{"formula": "cubic FeGeNi6", "sg": "Fm-3m", "xc": "r2SCAN", "shear modulus [GPa]": 97, "Young's modulus [GPa]": 252}